DFT results

Calculations on Al3Nb3N8 (R-3m) with PBE yield a hole effective mass (harmonic mean over directions) of 0.605 mₑ.
With LDA, we obtain for SiO2 (P6222) (remark: doubtful) a hole effective mass (harmonic mean over directions) of 2.992 mₑ.
Calculations on monoclinic Zn3Cd2MgO6 (Cm, no. 8) (+2.4% biaxial strain in the (100) plane) with r2SCAN yield a hole effective mass (harmonic mean over directions) of 0.708 mₑ, an E(ε) − E(0) of 6.501 meV atom⁻¹ and a mean in-plane stress σ_∥ (positive = tensile) of 3.379 GPa.
Calculations on cristobalite-like boron orthophosphate (+1% uniaxial strain along [100], other dimensions held) with r²SCAN+D4 (remark: doubtful) yield a hole effective mass (harmonic mean over directions) of 3.666 mₑ.